Within r2SCAN+rVV10, one Cl adatom on the Se-terminated face of free-standing Janus WSSe monolayer (2H phase) (remark: not checked against measurements) is found to have a binding energy of the free neutral atom to the sheet (positive if bound) of 0.95 eV.